(001)-oriented In3Pd2Mg surface (space group Cmcm) by the study of adsorption in HSE06+D4 (starting from r2SCAN's structures) -> HSE06+D4 adsorption energy of carbon 4.47 eV, E_ads of CH3 (HSE06+D4) 0.57 eV, HSE06+D4 adsorption energy difference ΔE_C* − ΔE_CH3* 3.90 eV